crystal, symmetry, method, average interband dielectric loss factor ε″ over the 800–2500 nm band
V5Fe3, P4/mmm, r²SCAN, 50
Sc4Rh2PdCu, R-3m, r²SCAN, 30
Ir2Si, Fm-3m, r²SCAN, 20
FrAmS2, R-3m, r2SCAN+rVV10, 1.6
YRuRhB2, I-4m2, r²SCAN, 34
Y3Zn4Sn4, Immm, r²SCAN, 28
ZrRuPtIn, I-4m2, r²SCAN, 14
Zr5ZnBi3, P63/mcm, r²SCAN, 37
Nb2C (niobium subcarbide), Pnnm, r²SCAN, 35
CuMo6Se6, C2/m, r2SCAN+rVV10, 4.4
Fe3Co2, R-3m, r²SCAN, 18
Y2NiGe, P21/m, r²SCAN, 28
LaRu4P4, P4/mmm, r²SCAN, 25
Sc3PTe2, C2/m, r²SCAN, 11
Ti3Co4In, P4/mmm, r²SCAN, 20
Pt2Sb, C2/m, r²SCAN, 46